First-principles data

monoclinic HfO2, (Al_Hf–N_O) defect complex, charge +3, spin 1/2, on the O site with 3 Hf at a mean 2.08 Å, about C1 symmetry, nucleus: Hf with 7 O at 2.02 to 2.38 Å, 3.36 Å from the atom with the most spin
functional: r2SCAN on HSE06 geometries
remark: the isotropic part lacks core polarization
¹⁷⁷Hf isotropic hyperfine parameter a_iso: 6.55 MHz
¹⁷⁷Hf anisotropic hyperfine parameter b (A∥ = a + 2b): 0.83 MHz

HfZrO4 [Pc], N on O's site, polar orthorhombic phase, Hf and Zr in alternate (001) planes, charge +2, spin 1/2, on the O site with 2 Hf and 1 Zr at a mean 2.11 Å, about C1 symmetry, nucleus: Hf with 7 O at 2.07 to 2.28 Å, 3.1 Å from the atom with the most spin
functional: hybrid DFT (HSE06)
remark: the isotropic part lacks core polarization
¹⁷⁷Hf isotropic hyperfine parameter a_iso: 21.2 MHz
¹⁷⁷Hf anisotropic hyperfine parameter b (A∥ = a + 2b): 2.38 MHz

HfSiO4 [I41/amd], vacancy of O next to a vacancy of Si, charge -3, spin 1/2, about Cs symmetry, nucleus: Hf with 7 O at 2.12 to 2.27 Å, with the most spin
functional: PBEsol on HSE06 geometries
remark: hardly checked against measurements for such a metal; the orbital term is left out, and may be large; the isotropic part lacks core polarization
¹⁷⁷Hf isotropic hyperfine parameter a_iso: 286 MHz
¹⁷⁷Hf anisotropic hyperfine parameter b (A∥ = a + 2b): 17.7 MHz